{"formula": "C16H15AgN4O3S", "sg": "P-1", "xc": "r2SCAN+rVV10", "energy above hull [meV/atom]": 260, "cohesive energy [eV/atom]": 4.93, "density [g/cm³]": 1.78}
{"formula": "CaPdAs", "sg": "I41md", "xc": "DFT-r2SCAN", "mean Bader basin volume (Ca) [Å³]": 13.9, "mean Bader basin volume (Pd) [Å³]": 24.3, "mean Bader basin volume (As) [Å³]": 25.9}
{"formula": "Y4GeP3", "sg": "Pm-3m", "xc": "DFT-r2SCAN", "wavelength (dip in reflectance) [nm]": 460, "reflectance (dip in reflectance) [%]": 29}
{"formula": "RbNaOsF6", "sg": "P312", "xc": "DFT-HSE06", "calculated least direct gap [eV]": 2.34}
{"formula": "TbCu2Si2", "sg": "I4/mmm", "xc": "DFT-r2SCAN", "states at the Fermi level [per eV per atom]": 0.23}
{"formula": "PdPaI6", "sg": "C2/m", "xc": "r2SCAN+rVV10 shifted to the HSE06 gap", "refractive index at long wavelengths": 2.85, "electronic permittivity": 8.13, "birefringence at long wavelengths": 1.233, "birefringence at 589 nm": 2.540, "onset of direct absorption at 1 per μm [eV]": 1.34, "calculated onset above band gap [eV]": 0.04}
{"formula": "Ba3NpP2N6", "sg": "P-3m1", "xc": "DFT-r2SCAN", "calculated least direct gap [eV]": 0.56, "calculated band gap with spin-orbit coupling [eV]": 0.36}
{"formula": "Zn(BF4)2", "sg": "C2/c", "xc": "r2SCAN+rVV10", "nearest neighbours (B–F) [Å]": 1.34, "nearest neighbours (Zn–F) [Å]": 1.97}